ordered Hf1.5Zr0.5CN (C2/m), (010) surface plane, t_film = 8.1 Å / PET-OMAD-S (machine-learned potential) / surface formation energy 3.3 J/m2